Within DFT-PBEsol, Sr₂IrCuO₆ [I4/m] (remark: not the ground state) is found to have a transverse speed of sound in a polycrystal of 2.563 km/s and an elastic Debye temperature of 373.4 K. Tin substituting for gallium in HfZn₃Ga₃ [R3̄m] (sublattice concentration 1/12) was studied in r2SCAN+SOC (remark: doubtful: it includes the strain energy of another functional's geometry), where its substitution energy equals 0.4 eV. The (111) surface of Fe3As [Pm-3m] (6.2 Å film) was studied in r2SCAN+rVV10, where its magnetic moment equals 2.2 μB per atom. Sr₄AlGa₅ [Amm2] was studied in DFT-HSE06, where its formation energy equals -0.4 eV per atom.